Ti3GeO8 (Cmmm)
functional: HSEsol
volume per atom: 10 Å^3/atom